Crystal	Symmetry	System	Theory	Result
Bi₂OS₂	#129	2D slab, 1 layer	PBE+D3	conduction band minimum below the vacuum level 4.2 eV
Ni₆As₂P	#174	-	PW91	density of states within about 0.4 eV of the Fermi energy 0.600 states/eV per atom; Ni₂P–Ni₂As mixing energy (P6̄2m endmembers as reference) 3.325 meV per atom
WSSe	-	neutral Se-site vacancy in a sheet, under -1% of biaxial strain in its plane, 36-atom cell	GGA-PBE	thickness t measured between outermost atomic centres 3.461 Å; average displacement of first-nearest-neighbor atoms away from the defect site -0.038 Å; largest displacement of a host atom 0.152 Å
NaLiTaNbO6	R3	-	HSE06@PBE	calculated band-gap energy 5.2 eV